First-principles data

| formula | space group | measured | method | result |
|---|---|---|---|---|
| InCu2Pd3 | Cmmm | - | DFT-r2SCAN | states at the Fermi level per eV per atom of its element (Pd 4d) 0.17; states at the Fermi level per eV per atom of its element (Cu 3d) 0.12; states at the Fermi level per eV per atom of its element (In 5s) 0.054; states at the Fermi level per eV per atom of its element (In 5p) 0.35 |
| Ag2PdLa2 | Amm2 | - | DFT-r2SCAN | states at the Fermi level per eV per atom of its element (La 5d) 0.93; states at the Fermi level per eV per atom of its element (La 4f) 0.096; states at the Fermi level per eV per atom of its element (Pd 4d) 0.11; states at the Fermi level per eV per atom of its element (Ag 4d) 0.045 |
| Mn2TbSi2 | I4/mmm | - | DFT-r2SCAN | largest spin moment within a sphere without 4f moments 3.18 μB |
| AuPd5Sc2 | Pbam | - | DFT-r2SCAN | elastic constant (C44) 90.9 GPa; elastic constant (C55) 91.2 GPa; elastic constant (C66) 54.9 GPa |
| In2AgMg6 | C2/m | - | DFT-r2SCAN | formation energy -0.10 eV/atom |
| CrRbP2Se7 | C2 | - | r2SCAN+rVV10 | mean spins with what they induce (Cr) 3 μB |
| Sc3As2Te | I4/mmm | - | DFT-r2SCAN | states at the Fermi level per eV per atom of its element (Sc 3d) 0.54; states at the Fermi level per eV per atom of its element (As 4s) 0.002; states at the Fermi level per eV per atom of its element (As 4p) 0.061; states at the Fermi level per eV per atom of its element (Te 5s) 0.004; states at the Fermi level per eV per atom of its element (Te 5p) 0.059 |
| KNO3 | R3m | - | r2SCAN shifted to the HSE06 gap | onset of direct absorption at 1 per μm 6.53 eV; calculated onset above band gap 1.41 eV; onset of direct absorption at 10 per μm 6.58 eV; direct absorption at 589 nm 0.00 per μm; efficiency of an ideal solar cell 0.5 μm thick by direct absorption 0.0 % |
| KO3 | I4/mcm | - | DFT-r2SCAN | net magnetic moment 0.00 μB/atom |
| CaNi3As2 | C2/m | - | DFT-r2SCAN | nearest neighbours (Ni–As) 2.28 Å; nearest neighbours (Ca–As) 2.91 Å |
| K2MgMnCl6 | R-3m | - | r2SCAN+U+rVV10 | formation energy -2.04 eV/atom |
| Sc2MoAl3 | R-3m | - | DFT-r2SCAN | shear modulus 76.6 GPa; Young's modulus 188 GPa; Poisson ratio 0.22; density 4.08 g/cm³; hydrostatic bulk modulus 112 GPa; universal anisotropy index 0.19 |
| BaIrSb2 | R-3m | - | r2SCAN+rVV10 | nearest neighbours (Ir–Sb) 2.72 Å; nearest neighbours (Ba–Sb) 3.38 Å |
| IrNiNb6 | Pm-3 | - | DFT-r2SCAN | field gradient Vzz (Nb) 11.3 ×10²¹ V/m²; field gradient's asymmetry (Nb) 0.47; quadrupole coupling size (Nb) 87.3 MHz; highest NQR line (Nb) 14.3 MHz; field gradient Vzz (Ni) 0.00 ×10²¹ V/m²; field gradient Vzz (Ir) 0.00 ×10²¹ V/m² |
| BiSnPd5 | P4/mmm | - | DFT-r2SCAN | resistivity times mean free path along worst axis 20.6 ×10⁻¹⁶ Ω m² |
| Mg2Au3Ga2 | C2/m | - | DFT-r2SCAN | wavelength (dip in reflectance) 560 nm; reflectance (dip in reflectance) 59 % |
| AuPd9Ti2 | P4/mmm | - | DFT-r2SCAN | colour CIELAB (L*) 84; colour CIELAB (a*) 1; colour CIELAB (b*) 1; colour CIELAB (C*) 1 |
| Al2Ga8NiLa3 | Pmmm | - | DFT-r2SCAN | absorption of a small sphere in water (400 to 700 nm) 12 μm²/μm³; absorption of a small sphere in water (700 to 1350 nm) 4.2 μm²/μm³ |
| Ga9Pd2Sc3 | Immm | - | DFT-r2SCAN | formation energy -0.61 eV/atom |
| PdCeCsS3 | P2_1/m | - | r2SCAN+rVV10 | electrons per atom (filled shells, Cs 5p) 6.0; band centre from the Fermi level (filled shells, Cs 5p) -8.55 eV; electrons per atom (filled shells, Ce 5d) 2.2; electrons per atom (filled shells, Ce 4f) 1.0; band centre from the Fermi level (filled shells, Ce 4f) -1.36 eV; electrons per atom (filled shells, Pd 4d) 9.0 |
| TiBiSe2 | P2/c | - | DFT-r2SCAN | plasma frequency 3.88 eV; rms Fermi velocity 5.31 ×10⁵ m/s; resistivity times mean free path 20.0 ×10⁻¹⁶ Ω m²; lowest plasma frequency 3.10 eV; highest plasma frequency 4.27 eV; resistivity times mean free path along best axis 16.1 ×10⁻¹⁶ Ω m² |
| Rb3Tl3CdBr8 | R-3m | - | r2SCAN+rVV10 shifted to the HSE06 gap | refractive index at 589 nm (across c) 1.87; refractive index at 589 nm (along c) 1.90 |
| PbMnPuO5 | P-1 | - | r2SCAN+U | formation energy -2.16 eV/atom |
| Fe2AsTe3 | Pm | - | DFT-r2SCAN | site moments (As) -0.06 μB |
| RhNbAs2 | Pnma | - | DFT-r2SCAN | unscreened plasma energy of free electrons 3.13 eV; least unscreened plasma energy over polarisations 2.55 eV; lowest plasmon 21.03 eV; sunlight absorbed by an opaque piece 48 %; daylight through a 10 nm film 23 %; width of hyperbolic range 0.00 eV |
| ZrFeCoGe2 | I-4m2 | - | DFT-r2SCAN | states at the Fermi level per eV per atom of its element (Zr 4d) 0.51; states at the Fermi level per eV per atom of its element (Fe 3d) 0.63; states at the Fermi level per eV per atom of its element (Co 3d) 0.64; states at the Fermi level per eV per atom of its element (Ge 4s) 0.013; states at the Fermi level per eV per atom of its element (Ge 4p) 0.10 |
| AgZn(SeO4)2 | C2/m | - | r2SCAN shifted to the HSE06 gap | calculated onset above band gap 0.16 eV; onset of direct absorption at 10 per μm 2.24 eV; direct absorption at 589 nm 5.8 per μm; efficiency of an ideal solar cell 0.5 μm thick by direct absorption 21.0 % |
| Rh4MgB4 | P4_2/nmc | - | DFT-r2SCAN | field gradient Vzz (Mg) -2.10 ×10²¹ V/m²; field gradient's asymmetry (Mg) 0.00; quadrupole coupling size (Mg) 10.1 MHz; highest NQR line (Mg) 3.03 MHz; field gradient Vzz (Rh) -2.77 ×10²¹ V/m²; field gradient's asymmetry (Rh) 0.39 |
| Ni6MgGe6 | P6/mmm | - | DFT-r2SCAN | wavelength (dip in reflectance) 440 nm; reflectance (dip in reflectance) 40 % |
| alpha-BaSnP2O8 | - | optical gap 3.65 eV (UV absorption edge, UV-Vis absorption) | DFT-HSE06 | calculated least direct gap 6.10 eV; calculated band gap with spin-orbit coupling 5.95 eV; calculated least direct gap with spin-orbit coupling 6.10 eV |
| GaRhMg2Ba | P4/mmm | - | DFT-r2SCAN | absorption of a small sphere in water (400 to 700 nm) 13 μm²/μm³; absorption of a small sphere in water (700 to 1350 nm) 7.3 μm²/μm³ |
| C12H22CaO14 | C2 | - | r2SCAN+rVV10 | field gradient Vzz (Ca) 0.63 ×10²¹ V/m²; field gradient's asymmetry (Ca) 0.92; quadrupole coupling size (Ca) 0.618 MHz; highest NQR line (Ca) 0.120 MHz |